{"formula": "Fe4Pt", "sg": "I4/mmm", "xc": "EAM (force field)", "softest optical mode frequency at q = 0 (negative if unstable) [1/cm]": 122.8}
{"formula": "ThSi", "sg": "P63/mmc", "case": "ε_[0001] = +3%, uniaxial", "xc": "PBEsol", "softest optical mode frequency at q = 0 (negative if unstable) [1/cm]": 60.62}
{"formula": "Ge3Si5", "sg": "Pmm2", "case": "+3% biaxial strain parallel to (001), zero out-of-plane strain", "xc": "GFN1-xTB (tight binding)", "softest optical mode frequency at q = 0 (negative if unstable) [1/cm]": 74.72}
{"formula": "α-Zr", "sg": "P63/mmc", "case": "+1% uniaxial strain along [11-20]", "xc": "EAM (force field)", "softest optical mode frequency at q = 0 (negative if unstable) [1/cm]": 86.67}
{"formula": "trigonal Te", "sg": "P3121", "xc": "r2SCAN+rVV10+SOC", "softest optical mode frequency at q = 0 (negative if unstable) [1/cm]": 86.06}
{"formula": "GaAlAsSb", "sg": "R3m", "case": "biaxial ε_∥ = -1%, (0001) plane", "xc": "PBE", "softest optical mode frequency at q = 0 (negative if unstable) [1/cm]": 51.20}
{"formula": "Hf2ZrSnS8", "sg": "I-42m", "xc": "MACE-MPA-0+D3(BJ) (machine-learned potential)", "softest optical mode frequency at q = 0 (negative if unstable) [1/cm]": 29.21}
{"formula": "InGa2N3", "sg": "I-4m2", "xc": "PBEsol", "softest optical mode frequency at q = 0 (negative if unstable) [1/cm]": 121.4}
{"formula": "La2ScAlO6", "sg": "P-6m2", "xc": "MACE-MPA-0 (machine-learned potential)", "softest optical mode frequency at q = 0 (negative if unstable) [1/cm]": -162.7}
{"formula": "Ca4GeBr4", "sg": "P-43m", "xc": "PET-OMat-S (machine-learned potential)", "softest optical mode frequency at q = 0 (negative if unstable) [1/cm]": 45.42}
{"formula": "Pb3Tl2O5F2", "sg": "I4/mmm", "xc": "PBEsol", "softest optical mode frequency at q = 0 (negative if unstable) [1/cm]": -210.8}
{"formula": "MoSb", "sg": "P-6m2", "xc": "LDA", "softest optical mode frequency at q = 0 (negative if unstable) [1/cm]": 241.1}